Relaxed structures from a DFT study of these cases:
- the Ga-O pair (Ga on Si's site and O off-centre on a vacant Ni site) in NiSi (Pnma); MnP type structure, 96-site supercell
- Ga on Si's site in NiSi (Pnma); MnP type structure, 96-site supercell
- O off-centre on a vacant Ni site in NiSi (Pnma); MnP type structure, 96-site supercell

They can include metastable forms, forms that only their symmetry keeps from distorting, and reference structures, such as a clean host or a free molecule. Many lattices were held, and may come from another functional. Learned potentials proposed many of the starting structures, and made any amorphous part.

A supercell with Ga in place of Si and O in place of Ni (1 Ga, 47 Ni, 1 O and 47 Si atoms), relaxed in r2SCAN:
96
Lattice="0 0 -11.1399 0 -10.0301 -5.5699 -10.2255 0 -5.5699" pbc="T T T"
Ni -10.194 -9.194 -21.21
Si -9.305 -9.208 -19.016
Si -9.321 -5.846 -19.031
Ni -7.724 -7.506 -18.434
Ni -5.163 -7.515 -17.763
Si -6.79 -9.152 -17.151
Si -6.783 -5.824 -17.153
Si -3.465 -7.511 -16.252
Si -8.58 -7.473 -16.214
Si -8.63 -4.042 -16.186
Si -8.63 -0.973 -16.186
O -7.707 -2.508 -16.119
Ni -10.176 -9.178 -15.656
Ni -5.082 -9.136 -15.656
Ni -5.069 -5.851 -15.665
Ni -10.194 -5.851 -15.64
Ni -7.637 -9.172 -14.978
Ni -2.515 -9.181 -14.969
Ni -2.509 -5.855 -14.969
Ni -7.641 -5.715 -14.987
Si -6.065 -7.482 -14.39
Si -0.909 -7.523 -14.378
Si -6.001 -4.147 -14.364
Si -6.001 -0.869 -14.364
Si -9.321 -9.199 -13.461
Si -4.201 -9.162 -13.48
Si -4.214 -5.849 -13.472
Si -9.24 -2.508 -13.538
Si -9.305 -5.837 -13.446
Ga -4.17 -2.508 -13.386
Ni -7.724 -7.539 -12.864
Ni -2.594 -7.516 -12.868
Ni -7.717 -4.192 -12.851
Ni -2.566 -4.244 -12.861
Ni -7.717 -0.824 -12.851
Ni -2.566 -0.771 -12.861
Ni -5.163 -7.53 -12.193
Ni -0.032 -7.515 -12.186
Ni -0.016 -4.156 -12.182
Ni -5.208 -4.274 -12.141
Ni -5.208 -0.741 -12.141
Si -6.783 -9.221 -11.583
Si -1.634 -9.195 -11.599
Si -6.79 -5.894 -11.581
Si -1.629 -5.859 -11.586
Si -6.737 -2.508 -11.643
Si -1.698 -2.508 -11.643
Si -3.465 -7.534 -10.682
Si -8.58 -4.184 -10.667
Si -3.493 -4.211 -10.683
Si -8.58 -0.832 -10.667
Si -3.493 -0.804 -10.683
Si -8.58 -7.572 -10.644
Ni -5.069 -9.194 -10.095
Ni -10.176 -5.867 -10.086
Ni -5.082 -5.909 -10.086
Ni -10.169 -2.508 -10.083
Ni -5.076 -2.508 -10.09
Ni -0.123 -2.508 -10.05
Ni -7.641 -9.33 -9.417
Ni -2.509 -9.19 -9.399
Ni -7.637 -5.873 -9.408
Ni -2.515 -5.865 -9.399
Ni -7.614 -2.508 -9.425
Ni -2.565 -2.508 -9.424
Si -6.017 -4.211 -8.856
Si -6.017 -0.804 -8.856
Si -6.065 -7.563 -8.82
Si -0.909 -7.522 -8.808
Si -0.94 -4.186 -8.796
Si -0.94 -0.829 -8.796
Si -4.214 -9.196 -7.902
Si -4.201 -5.883 -7.91
Si -9.281 -2.508 -7.893
Si -4.196 -2.508 -7.885
Ni -7.698 -4.219 -7.355
Ni -7.698 -0.796 -7.355
Ni -2.594 -7.529 -7.298
Ni -2.611 -4.189 -7.299
Ni -2.611 -0.826 -7.299
Ni -0.032 -7.53 -6.616
Ni -5.145 -4.231 -6.628
Ni -0.031 -4.163 -6.62
Ni -0.031 -0.852 -6.62
Ni -5.145 -0.784 -6.628
Si -6.56 -2.508 -6.285
Si -1.622 -2.508 -6.056
Si -1.629 -9.186 -6.016
Si -1.634 -5.85 -6.029
Si -3.446 -4.18 -5.099
Si -3.446 -0.835 -5.099
Ni -4.98 -2.508 -4.541
Ni -2.441 -2.508 -3.878
Si -0.901 -4.184 -3.25
Si -0.901 -0.831 -3.25
Ni -0.016 -0.859 -1.042

A supercell with Ga in place of Si and O in place of Ni (1 Ga, 47 Ni, 1 O and 47 Si atoms), relaxed in r2SCAN:
96
Lattice="0 0 -11.1399 0 -10.0301 -5.5699 -10.2255 0 -5.5699" pbc="T T T"
Ni -10.173 -9.202 -21.233
Si -9.299 -9.195 -19.033
Si -9.303 -5.852 -19.019
Ni -7.706 -7.5 -18.443
Ni -5.152 -7.549 -17.773
Si -6.776 -9.164 -17.174
Si -6.677 -5.852 -17.099
Si -8.609 -7.526 -16.267
Si -3.444 -7.496 -16.257
Si -8.606 -4.168 -16.274
Si -8.577 -0.841 -16.255
Ni -10.185 -9.202 -15.659
Ni -10.194 -2.499 -15.667
Ni -5.09 -9.059 -15.641
Ni -7.649 -9.196 -14.985
Ni -2.51 -9.198 -14.967
Ni -7.786 -5.845 -15.02
Ni -2.405 -5.844 -14.992
Ni -7.64 -2.508 -14.994
O -5.151 -5.86 -14.531
Si -0.885 -7.534 -14.391
Si -6.076 -7.388 -14.447
Si -6.071 -4.318 -14.449
Si -6.02 -0.874 -14.414
Si -9.314 -9.181 -13.46
Si -4.233 -9.163 -13.483
Si -9.308 -2.52 -13.468
Si -9.359 -5.849 -13.442
Ga -4.218 -2.531 -13.423
Si -4.004 -5.848 -13.227
Ni -2.59 -7.574 -12.874
Ni -7.694 -7.505 -12.884
Ni -7.695 -4.205 -12.883
Ni -2.551 -4.175 -12.861
Ni -7.71 -0.849 -12.879
Ni -2.572 -0.797 -12.857
Ni -0.055 -7.531 -12.197
Ni -0.047 -4.17 -12.201
Ni -5.206 -0.757 -12.159
Ni -5.142 -7.551 -12.144
Ni -5.185 -4.233 -12.097
Si -6.758 -9.187 -11.604
Si -1.642 -9.223 -11.584
Si -6.752 -5.87 -11.587
Si -1.635 -5.864 -11.603
Si -6.739 -2.513 -11.622
Si -1.65 -2.481 -11.607
Si -8.578 -7.531 -10.676
Si -8.574 -4.172 -10.681
Si -3.467 -4.163 -10.658
Si -8.578 -0.838 -10.686
Si -3.509 -0.796 -10.682
Si -3.457 -7.551 -10.646
Ni -5.076 -9.205 -10.089
Ni -10.153 -5.85 -10.087
Ni -5.066 -5.875 -10.056
Ni -0.001 -5.849 -10.078
Ni -10.168 -2.5 -10.103
Ni -5.078 -2.489 -10.092
Ni -7.62 -9.214 -9.411
Ni -2.518 -9.237 -9.402
Ni -7.629 -5.852 -9.408
Ni -2.521 -5.851 -9.405
Ni -7.615 -2.494 -9.416
Ni -2.531 -2.468 -9.411
Si -6.022 -0.79 -8.854
Si -6.029 -7.537 -8.816
Si -0.932 -7.542 -8.819
Si -6.022 -4.179 -8.836
Si -0.936 -4.155 -8.824
Si -0.913 -0.832 -8.815
Si -4.21 -9.224 -7.909
Si -4.203 -5.862 -7.862
Si -9.292 -2.506 -7.897
Si -4.215 -2.482 -7.904
Ni -2.609 -7.536 -7.308
Ni -7.7 -4.202 -7.311
Ni -2.614 -4.167 -7.316
Ni -7.702 -0.819 -7.312
Ni -2.608 -0.818 -7.305
Ni -5.154 -4.172 -6.652
Ni -0.046 -7.523 -6.615
Ni -0.046 -4.171 -6.62
Ni -5.164 -0.822 -6.637
Ni -0.037 -0.843 -6.63
Si -6.756 -2.522 -6.061
Si -1.646 -9.185 -6.014
Si -1.645 -5.846 -6.036
Si -1.651 -2.501 -6.04
Si -3.455 -4.193 -5.121
Si -3.517 -0.881 -5.092
Ni -5.107 -2.638 -4.542
Ni -2.471 -2.508 -3.87
Si -0.876 -4.165 -3.255
Si -0.904 -0.846 -3.244
Ni -0.029 -0.83 -1.056

A supercell with Ga in place of Si and O in place of Ni (1 Ga, 47 Ni, 1 O and 47 Si atoms), relaxed in r2SCAN:
96
Lattice="0 0 -11.1399 0 -10.0301 -5.5699 -10.2255 0 -5.5699" pbc="T T T"
Ni -10.172 -9.193 -21.222
Si -9.304 -9.205 -19.028
Si -9.306 -5.858 -19.038
Ni -7.705 -7.53 -18.445
Ni -5.161 -7.546 -17.768
Si -6.786 -9.176 -17.151
Si -6.741 -5.838 -17.188
Si -8.595 -4.173 -16.279
Si -8.595 -0.842 -16.279
Si -8.575 -7.505 -16.242
Si -3.501 -7.489 -16.235
Ni -10.175 -9.182 -15.67
Ni -10.172 -5.852 -15.652
Ni -5.08 -9.154 -15.64
Ni -5.083 -5.719 -15.647
Ni -7.62 -9.171 -14.972
Ni -2.519 -9.151 -14.96
Ni -7.633 -5.817 -14.986
Ni -2.507 -5.846 -14.979
Ni -7.809 -2.508 -15.021
O -5.255 -2.508 -14.594
Si -6.026 -7.465 -14.41
Si -0.905 -7.516 -14.379
Si -6.048 -4.053 -14.391
Si -6.048 -0.962 -14.391
Si -9.306 -9.188 -13.468
Si -4.215 -9.158 -13.467
Si -9.304 -5.84 -13.458
Si -4.219 -5.814 -13.484
Si -9.362 -2.508 -13.435
Ga -3.976 -2.508 -13.115
Ni -7.705 -7.515 -12.875
Ni -2.601 -7.501 -12.869
Ni -2.537 -4.293 -12.854
Ni -7.708 -4.165 -12.868
Ni -7.708 -0.85 -12.868
Ni -2.537 -0.722 -12.854
Ni -5.161 -7.499 -12.198
Ni -0.031 -7.529 -12.191
Ni -0.038 -4.185 -12.202
Ni -5.195 -4.292 -12.111
Ni -5.195 -0.723 -12.111
Si -6.741 -9.207 -11.618
Si -1.657 -9.187 -11.6
Si -6.786 -5.87 -11.581
Si -1.624 -5.892 -11.561
Si -6.726 -2.508 -11.61
Si -1.634 -2.508 -11.633
Si -3.501 -7.557 -10.665
Si -8.575 -7.541 -10.672
Si -8.576 -4.186 -10.669
Si -3.468 -4.222 -10.66
Si -8.576 -0.829 -10.669
Si -3.468 -0.793 -10.66
Ni -5.083 -9.326 -10.077
Ni -10.175 -5.863 -10.1
Ni -5.08 -5.891 -10.07
Ni -10.144 -2.508 -10.089
Ni -5.058 -2.508 -10.086
Ni -0.02 -2.508 -10.08
Ni -7.633 -9.228 -9.417
Ni -2.507 -9.199 -9.409
Ni -7.62 -5.874 -9.402
Ni -2.519 -5.894 -9.39
Ni -7.618 -2.508 -9.413
Ni -2.527 -2.508 -9.423
Si -6.026 -7.58 -8.84
Si -0.905 -7.529 -8.809
Si -6.021 -4.189 -8.836
Si -0.934 -4.196 -8.82
Si -6.021 -0.826 -8.836
Si -0.934 -0.819 -8.82
Si -4.219 -9.232 -7.914
Si -4.215 -5.887 -7.897
Si -9.287 -2.508 -7.881
Si -4.197 -2.508 -7.873
Ni -2.601 -7.545 -7.299
Ni -7.702 -4.178 -7.319
Ni -2.611 -4.198 -7.316
Ni -7.702 -0.837 -7.319
Ni -2.611 -0.817 -7.316
Ni -0.031 -7.516 -6.621
Ni -5.154 -4.192 -6.65
Ni -0.047 -4.19 -6.613
Ni -5.154 -0.823 -6.65
Ni -0.047 -0.825 -6.613
Si -1.635 -2.508 -6.055
Si -1.624 -9.153 -5.991
Si -1.657 -5.858 -6.03
Si -6.696 -2.508 -5.993
Si -3.455 -4.144 -5.124
Si -3.455 -0.871 -5.124
Ni -2.389 -2.508 -3.898
Si -0.881 -4.189 -3.259
Si -0.881 -0.826 -3.259
Ni -0.038 -0.83 -1.062

A supercell with Ga in place of Si and O in place of Ni (1 Ga, 47 Ni, 1 O and 47 Si atoms), relaxed in r2SCAN:
96
Lattice="0 0 -11.1399 0 -10.0301 -5.5699 -10.2255 0 -5.5699" pbc="T T T"
Ni -10.174 -9.194 -21.225
Si -9.323 -9.189 -19.034
Si -9.317 -5.873 -19.049
Ni -7.711 -7.522 -18.437
Ni -5.146 -7.545 -17.752
Si -6.771 -9.189 -17.158
Si -6.743 -5.851 -17.17
Si -1.655 -9.202 -17.136
Si -3.463 -7.569 -16.215
Si -8.579 -7.511 -16.249
Si -8.552 -4.187 -16.243
Si -8.552 -0.828 -16.243
Ni -10.19 -9.153 -15.669
Ni -10.174 -5.851 -15.656
Ni -5.063 -5.873 -15.658
Ni -5.09 -9.179 -15.632
Ni -10.079 -2.508 -15.644
Ni -2.529 -9.323 -14.981
Ni -7.633 -9.187 -14.97
Ni -7.621 -5.855 -14.966
Ni -2.519 -5.869 -14.985
Ni -7.592 -2.508 -14.979
Si -0.947 -7.555 -14.394
Si -6.026 -7.52 -14.373
Si -6.017 -4.188 -14.384
Si -6.017 -0.827 -14.384
Si -9.317 -9.172 -13.479
Si -9.323 -5.856 -13.464
Si -4.206 -5.842 -13.47
Si -9.308 -2.508 -13.46
Si -4.197 -9.2 -13.443
Ga -4.156 -2.508 -13.414
Ni -7.711 -7.524 -12.867
Ni -2.605 -7.509 -12.863
Ni -2.556 -4.279 -12.905
Ni -7.719 -4.189 -12.876
Ni -7.719 -0.826 -12.876
Ni -2.556 -0.736 -12.905
Ni -5.146 -7.501 -12.182
Ni -0.047 -7.511 -12.191
Ni -0.028 -4.221 -12.189
Ni -5.176 -4.237 -12.144
Ni -5.176 -0.778 -12.144
Si -1.473 -2.508 -11.886
Si -6.743 -9.194 -11.6
Si -1.659 -9.17 -11.594
Si -6.771 -5.856 -11.588
Si -1.655 -5.843 -11.566
Si -6.785 -2.508 -11.636
Si -8.579 -7.534 -10.679
Si -8.6 -4.197 -10.674
Si -8.6 -0.818 -10.674
Si -3.463 -7.477 -10.645
Si -3.515 -4.055 -10.638
O -2.598 -2.508 -10.561
Si -3.515 -0.96 -10.638
Ni -5.063 -9.172 -10.088
Ni -10.19 -5.892 -10.099
Ni -5.09 -5.866 -10.062
Ni -10.181 -2.508 -10.089
Ni -5.227 -2.508 -10.05
Ni -7.621 -9.19 -9.396
Ni -2.519 -9.176 -9.415
Ni -7.633 -5.859 -9.4
Ni -2.529 -5.722 -9.411
Ni -7.671 -2.508 -9.417
Si -6.026 -7.525 -8.803
Si -0.947 -7.491 -8.824
Si -6.047 -4.188 -8.797
Si -0.893 -4.15 -8.803
Si -0.893 -0.865 -8.803
Si -6.047 -0.827 -8.797
Si -4.124 -2.508 -7.969
Si -4.206 -9.203 -7.9
Si -4.197 -5.845 -7.874
Si -9.305 -2.508 -7.884
Ni -2.605 -7.536 -7.293
Ni -7.725 -4.188 -7.3
Ni -2.598 -4.194 -7.285
Ni -7.725 -0.827 -7.3
Ni -2.598 -0.822 -7.285
Ni -0.047 -7.534 -6.621
Ni -5.145 -4.166 -6.625
Ni -0.052 -4.193 -6.616
Ni -5.145 -0.849 -6.625
Ni -0.052 -0.822 -6.616
Si -6.746 -2.508 -6.057
Si -1.636 -2.508 -6.072
Si -1.659 -5.875 -6.024
Si -3.477 -4.174 -5.092
Si -3.477 -0.841 -5.092
Ni -5.087 -2.508 -4.546
Ni -2.46 -2.508 -3.89
Si -0.902 -4.209 -3.283
Si -0.902 -0.806 -3.283
Ni -0.028 -0.794 -1.049
